Simulation summary

1. Y2CuO2 (I4/mmm), on the lattice of Y2AuO2: LDA (VWN) electronic density of states near the Fermi level (within about 0.2 eV) 0.234 states/eV per atom
2. LiC2O2 (C2/m), -1% biaxial strain in the (010) plane: HISS theoretical lowest direct bandgap 4.787 eV, elastic strain energy 0.716 meV atom⁻¹, average in-plane normal stress (+ tensile, − compressive) -1.044 GPa
3. Cu2POF5 (Imm2): DFT-PBEsol (remark: doubtful) directionally averaged hole effective mass (harmonic mean) 4.293 m_0
4. NbCo4Al (F-43m), +0.75% uniaxial strain along [001]: MACE-MPA-0 (machine-learned potential) frequency of the lowest Γ-point optical mode (negative values denote imaginary frequencies) 15.17 cm⁻¹
5. Nb2MoZn (P4/mmm): AM05 (remark: doubtful) mean magnitude of the group velocity on the Fermi surface 4.015 10⁵ m/s
6. HfZr2Zn3 (P4/mmm): DFT-HSE06 frequency of the lowest Γ-point optical mode (negative values denote imaginary frequencies) 87.18 cm⁻¹
7. Ta2Ti2Ir3Rh (Fmmm): MACE-MPA-0 (machine-learned potential) frequency of the lowest Γ-point optical mode (negative values denote imaginary frequencies) 31.91 cm⁻¹
8. KAuS3 (C2/c): mBEEF theoretical energy band gap 2.36 eV
9. Hf2Ta2CN3 (Cmmm): DFT-r2SCAN E_f -1.33 eV atom⁻¹
10. ordered SrGaAlTe0.5S3.5 (Cm), +1.2% uniaxial strain along [100]: DFT-r2SCAN frequency of the lowest Γ-point optical mode (negative values denote imaginary frequencies) 47.57 cm⁻¹, average ε∞ 4.715, long-wavelength index of refraction (isotropic average) 2.171
11. HgPbZn3S3Te2 (Cm): DFT-r2SCAN (remark: without LO-TO splitting) ω_max(Γ) 318 cm⁻¹
12. Ba2LaTaO6 (R-3), -3% biaxial strain in the (0001) plane: r²SCAN+D3(BJ)-ATM mean atomic volume 15.8 Å^3/atom
13. CdHfO3 (R-3), +2.4% biaxial strain in the (10-10) plane, other dimensions held: DFT-PBEsol frequency of the lowest Γ-point optical mode (negative values denote imaginary frequencies) 89.32 cm⁻¹
14. NaCl-type GaTe, -1% uniaxial strain along [111]: DFT (LDA) frequency of the lowest Γ-point optical mode (negative values denote imaginary frequencies) 92.25 cm⁻¹
15. MgHgBeS3 (Imm2), -4.5% biaxial strain in the (001) plane: DFT (LDA) elastic strain energy 20.92 meV atom⁻¹, average in-plane normal stress (+ tensile, − compressive) -3.922 GPa
16. Zr3TiO (Pm-3m): PBEsol+DMFT theoretical energy band gap 0.00 eV